## SnSiO₄ in I4₁/a
HSE06@PBE results
calculated band gap: 3.43 eV

## FePtSb in P6̄2m, at 2 gigapascals
GGA-PBE results
change in volume: -1.657 %